Simulation summary

NaTaPd6 [Pmmn, No. 59] by r2SCAN -> net magnetization 0.0 μB/atom
LaPd3Pt2 [P6/mmm] by r2SCAN -> net magnetization 0.0 μB/atom
La7Ni4Sb3Te6 [P31m] by r2SCAN+rVV10 -> net magnetization 0.0 μB/atom
calcite-type scandium borate by r2SCAN -> net magnetization 0.0 μB/atom
NbFeAs4 [Cm] by r2SCAN (remark: the magnetic order is undecided) -> net magnetization 0.5 μB/atom
KNaTa2O6 [R3] by r2SCAN -> net magnetization 0.0 μB/atom
Ba7ZnFe8As16O44 [Pm, No. 6] by r2SCAN+U -> net magnetization 0.0 μB/atom
TaVB2 [Pmc2_1, No. 26] by r2SCAN -> net magnetization 0.0 μB/atom
trirutile-type nickel tantalate by r2SCAN -> net magnetization 0.0 μB/atom
Ag2HgSnTe2S2 [C2, No. 5] by r2SCAN+rVV10 -> net magnetization 0.0 μB/atom
TlO(NO3) [Aem2, No. 39] by rev-vdW-DF2 -> net magnetization 0.0 μB/atom
Ba3La7Cr7Ti3O30 [P1, No. 1] by r2SCAN+U (remark: the magnetic order is undecided) -> net magnetization 0.1 μB/atom
Ca2AuC6 [P-3m1, No. 164] by r2SCAN -> net magnetization 0.0 μB/atom
Zn15Hf16OsO48 [R3, No. 146] by r2SCAN -> net magnetization 0.0 μB/atom
Mg8ZrHg7 [Pmm2, No. 25] by r2SCAN -> net magnetization 0.0 μB/atom
AgCd2As6 [I2_12_12_1, No. 24] by r2SCAN -> net magnetization 0.0 μB/atom